Computed values

Compound & Symmetry & System & measured & Functional & Remark & Result \\
\hline
Sr2IrCu3Ga4 & P-4m2 & - & - & N12 & - & density of states N(E) averaged over approximately E$_{F}$ ± 0.4 eV 0.503 states/eV per atom \\
V$_{2}$OH$_{4}$ & C2/m & - & - & r2SCAN & - & average distance from H to its 2 nearest neighbors 1.821 angstrom \\
ScAu & Pm-3m & - & - & HSE06 & - & density of states N(E) averaged over approximately E$_{F}$ ± 0.2 eV 0.480 states/eV per atom; ⟨v$_{F}$⟩ 8.045 10⁵ m/s \\
ZrPtSi & P6$_{3}$mc & platinum-site nickel ($\mathrm{Ni_{Pt}}$), substitution level 1/12 & - & r2SCAN & - & energy of substitution 0.8 eV \\
BaPd$_{2}$Ga & R-3m & (11-20) surface, t$_{film}$ = 8.8 Å & - & PET-OMat-S (machine-learned potential) & - & surface energy γ 0.7 J m-2 \\
ordered PtSe$_{1.5}$Te$_{0.5}$ & P2$_{1}$/m & - & - & N12-SX & - & theoretical band gap 0.0 eV \\
hexagonal BaFeO$_{3}$ & - & neutral vacant barium site ($\mathrm{Va_{Ba}}$) (site 1 of 2), 30 atoms per supercell & - & PBEsol & - & density of states N(E) averaged over approximately E$_{F}$ ± 0.4 eV 0.341 states/eV per atom; spin polarisation in the vicinity of the Fermi level -7.13 %; total spin magnetic moment of the cell 21.52 Bohr magnetons; largest local spin magnetic moment μ$_{spin}$ 3.399 Bohr magnetons \\
Ta4AuC2As & P-6m2 & (11-20) surface, 8.1 Å film & - & HISS & doubtful: it includes the strain energy of another functional's geometry & surface energy γ 2.7 J m-2 \\
HfZr3Sn2N2 & P3m1 & Ti substituting for Zr (site 1 of 3), 1 in 12 & - & optB88-vdW & doubtful: it includes the strain energy of another functional's geometry & energy of substitution 0.3 eV \\
Cu2Ge3O8 & C2/m & (100) surface, 4.8 Å film & - & PBEsol & not the ground state & E$_{vac}$ − E$_{F}$ 6.2 eV \\
Sc$_{2}$Se$_{3}$ & R-3m & - & Sc2Se3 (Fddd): band gap = 2.13 eV & vdW-DF & - & theoretical band gap 1.4 eV \\
HfTi5C3 & C2/m & neutral Hf vacancy, 36-atom cell, from the pure elements & - & PET-OMAD-S (machine-learned potential) & - & formation energy E$_{f}$ 4.7 eV \\
VW$_{3}$Se$_{8}$ & Pmm2 & neutral vacant tungsten site ($\mathrm{Va_{W}}$) (site 3 of 3), 24 atoms per supercell & - & r²SCAN+D3(BJ) & doubtful: the cells may be in different spin or electronic states, so their differences needn't come from the stated change & density of states N(E) averaged over approximately E$_{F}$ ± 0.4 eV 0.506 states/eV per atom \\
CeRuAsO & P4/nmm & (1 0 0) surface, t$_{film}$ = 4.1 Å & - & r2SCAN & - & magnetic moment 0.3 μB per atom \\
Ti$_{5}$C$_{3}$Si$_{2}$ MAX phase & - & titanium-site tantalum ($\mathrm{Ta_{Ti}}$) (site 1 of 3), substitution level 1/20 & - & mBEEF & doubtful: it includes the strain energy of another functional's geometry & energy of substitution 0.3 eV \\
LaFeAl$_{4}$ & Pmma & (0 0 1) surface, t$_{film}$ = 20.7 Å & - & r2SCAN & - & surface energy γ 1.2 J m-2 \\
Li6AsSb & P-6m2 & neutral F interstitial, 24-atom cell, from the pure elements & - & PBEsol & - & formation energy E$_{f}$ -4.1 eV \\
TbGa$_{2}$ & P6/mmm & (11-20) surface, t$_{film}$ = 4.2 Å & - & optPBE-vdW & doubtful & density of states N(E) averaged over approximately E$_{F}$ ± 0.2 eV 2.448 states/eV per atom \\
ZrNbSn & I4/mmm & - & - & MACE-MPA-0 (machine-learned potential) & - & lowest ω$_{opt}$(Γ) (< 0 if imaginary) 75.28 cm^-1 \\
La$_{2}$CrAl$_{3}$ & P6$_{3}$/mmc & (10-10) surface, t$_{film}$ = 14.8 Å & - & HSE06 & - & E$_{vac}$ − E$_{F}$ 2.9 eV \\
D022 TaNi$_{3}$ & - & (1 0 0) surface, t$_{film}$ = 7.2 Å & - & r²SCAN+rVV10 & - & density of states N(E) averaged over approximately E$_{F}$ ± 0.2 eV 0.953 states/eV per atom \\
RhCo$_{8}$ & I4/mmm & (1 0 0) surface, t$_{film}$ = 7.5 Å & - & HSE06 & - & density of states N(E) averaged over approximately E$_{F}$ ± 0.2 eV 0.281 states/eV per atom; spin polarisation in the vicinity of the Fermi level -7.16 %; largest local spin magnetic moment μ$_{spin}$ 2.148 Bohr magnetons \\
TeO$_{3}$ & R-3c & tellurium-site beryllium ($\mathrm{Be_{Te}}$), substitution level 1/8 & - & TM & - & total spin magnetic moment of the cell 4 Bohr magnetons; largest local spin magnetic moment μ$_{spin}$ 0.503 Bohr magnetons \\
PdPt$_{2}$Sb$_{2}$ & R-3m & antimony-site silicon ($\mathrm{Si_{Sb}}$), substitution level 1/14 & - & HISS & - & density of states N(E) averaged over approximately E$_{F}$ ± 0.4 eV 0.289 states/eV per atom \\
CuC4N2H4Cl2 & - & sheet & - & SCAN+rVV10 & - & electron affinity (EA) 4.5 eV \\
Cs2ThH2S4 & P-1, no. 2 & P on the S site (next to 2 Th), substitution level 1/16 & - & PBEsol & - & total spin magnetic moment of the cell 1 Bohr magnetons; largest local spin magnetic moment μ$_{spin}$ 0.492 Bohr magnetons \\
K2BaCr2O8 & R-3m & Mo substituting for Cr, 1 in 4 & - & TM & - & theoretical largest gap near E$_{F}$ 2.894 eV; theoretical E$_{gap}$ (HOMO-LUMO) 2.894 eV \\
FeCoPd$_{2}$ & I4/mmm & (1 0 0) surface, t$_{film}$ = 7.5 Å & - & LDA & - & magnetic moment 1.4 μB per atom \\
MgSiO$_{3}$ post-perovskite & Cmcm & - & MgSiO3 (α1): formation enthalpy = -1548.9 kJ/mol (298 K) & r²SCAN+rVV10 & - & E$_{f}$ -2.9 eV per atom \\
Ti$_{3}$TaN & Pm-3m & nitrogen-site sulfur ($\mathrm{S_{N}}$), substitution level 1/8 & - & r2SCAN & - & density of states N(E) averaged over approximately E$_{F}$ ± 0.4 eV 0.594 states/eV per atom \\
orthorhombic Ba$_{2}$SiO$_{4}$ & - & - & formation enthalpy = -549.03 kcal/mol, or -3.4012 eV/atom (298 K) & PBEsol & - & E$_{f}$ -3.1 eV per atom \\
Ga$_{6}$AlAsSb$_{6}$ & R3m & neutral arsenic self-interstitial ($\mathrm{As_{i}}$), relative to the pure elements, supercell of 42 atoms & - & WC & doubtful: it includes the strain energy of another functional's geometry & formation energy E$_{f}$ 2.3 eV \\